DFT results

compound & system & functional & post-reaction bond distance R(Si-H) of the newly formed bond [Å] \\
\hline
(101) surface of α-cristobalite SiO2 with 4.9 Q³ silanols per nm² & reaction O-Si(OEt)3* + H2 → O-SiH(OEt)2* + EtOH (co-reactant's ligand exchange; following O-H* + Si(OEt)4 → O-Si(OEt)3* + EtOH; the grafted Si is bonded to one O of the surface), in-plane supercell area of 1.63 nm² & r2SCAN+rVV10 & 1.47 \\